{"formula": "orthorhombic AuKNa2O2", "sg": "Pnnm", "xc": "DFT (r2SCAN)", "shear modulus of elasticity [GPa]": 21, "Young's modulus (Y) [GPa]": 53}